Within r²SCAN+rVV10, the (101) surface of Ta4NiP (space group P4/mcc) (5.7 Å film) is found to have an electronic density of states near the Fermi level (within about 0.2 eV) of 0.944 states/eV per atom. Within PBEsol, the (010) surface plane of orthorhombic Hf₃P (space group Cmcm) (slab thickness = 10.2 Å) is found to have an electronic density of states near the Fermi level (within about 0.2 eV) of 0.966 states/eV per atom. The (110) surface plane of tetragonal CrScO₄ (space group I4₁/amd) (slab thickness = 7.2 Å) was studied in r2SCAN, where its electronic density of states near the Fermi level (within about 0.2 eV) equals 0.309 states/eV per atom, its DOS spin polarization near EF equals 100 % and its maximum local spin moment equals 1.527 μB. Within AM05, L21 AlPd₂Hf is found to have an electronic density of states near the Fermi level (within about 0.2 eV) of 0.589 states/eV per atom and an average electron speed at the Fermi level of 4.706 10⁵ m/s. Within LDA, the (111) surface plane of cubic SnCu₃ (space group Pm3̄m) (slab thickness = 4.4 Å) is found to have an electronic density of states near the Fermi level (within about 0.2 eV) of 0.527 states/eV per atom. A slab cut parallel to the (001) plane of Ni₄Pt₅ (~8 Å thick ({210} of the parent cubic lattice)) was studied in PBEsol, where its electronic density of states near the Fermi level (within about 0.2 eV) equals 1.707 states/eV per atom, its DOS spin polarization near EF equals -37.80 % and its maximum local spin moment equals 0.685 μB. The (010) surface plane of orthorhombic Zn₂Ir₃Y₃Mg (space group Amm2) (slab thickness = 12.2 Å) was studied in r2SCAN, where its electronic density of states near the Fermi level (within about 0.2 eV) equals 0.388 states/eV per atom. Within LDA, the (110) surface plane of tetragonal AgZr₄ (space group I4/m) (slab thickness = 10.0 Å) is found to have an electronic density of states near the Fermi level (within about 0.2 eV) of 1.465 states/eV per atom.